Computed values

With PBEsol, we obtain for Rb<sub>2</sub>Li<sub>2</sub>ThO<sub>4</sub> in C2/m (+2.25% equibiaxial strain in (010)) (remark: without LO-TO splitting) a highest optical phonon frequency at Γ of 548 cm-1.

Calculations on A15 V3Sb in Pm-3n with HISS (remark: without LO-TO splitting) yield a highest optical phonon frequency at Γ of 294 cm-1.

With HSE06, we obtain for NiAg<sub>3</sub> in P4/mmm (remark: without LO-TO splitting) a highest optical phonon frequency at Γ of 206 cm-1.

With PBEsol, we obtain for CsAsF6 in R-3m (remark: without LO-TO splitting) a highest optical phonon frequency at Γ of 669 cm-1.

With rVV10, we obtain for GeBi2Se4 in R3m (remark: without LO-TO splitting) a highest optical phonon frequency at Γ of 188 cm-1.

With EAM (force field), we obtain for Ta<sub>4</sub>CuAl<sub>3</sub> in P3m1 (remark: without LO-TO splitting) a highest optical phonon frequency at Γ of 252 cm-1.

With BEEF-vdW, we obtain for MgSnO<sub>3</sub> (magnesium metastannate) in P2<sub>1</sub>/m (uniaxial [010] strain of -1.6%) (remark: without LO-TO splitting) a highest optical phonon frequency at Γ of 680 cm-1.

Calculations on KBa<sub>2</sub>BiO<sub>5</sub> in Immm (-1% equibiaxial strain in (010)) with r2SCAN (remark: without LO-TO splitting) yield a highest optical phonon frequency at Γ of 577 cm-1.